Calculated properties

Na2Ca6BiSbO12 (R-3, No. 148)
functional: PBE+D3
directional harmonic mean hole mass ⟨1/mh*⟩⁻¹: 2.379 mₑ

PbZnTe2 (R3m)
functional: r²SCAN
directional harmonic mean hole mass ⟨1/mh*⟩⁻¹: 0.416 mₑ